Simulation summary

- osmium(IV) sulfide (space group Pnnm, No. 58): HSE calculated minimum direct band gap 1.264 eV